crystal	system	functional	remark	shortest Al-N bond distance [angstrom]	longest Al–N bond length [angstrom]	Al–I bond length to the adsorbate [angstrom]
bare AlN(10-10)	surface Al atom (bonded to 3 N, and to I of the adsorbate; 0.1 Å below the adsorbate-free surface's top heavy atom) beside reacted SiH2I2 (split into H2ISi (on Al and N) and I (on Al)), coverage 1.08 per nm²	r2SCAN+rVV10	other products may be lower	1.76	1.88	2.66